Ta2Te3Se [P-3m1]
functional: HSEsol
remark: doubtful: it includes the strain energy of another functional's geometry
energy relative to the composition-weighted average of TaSe₂ and TaTe₂ in their P-3m1 forms: 5.342 meV per atom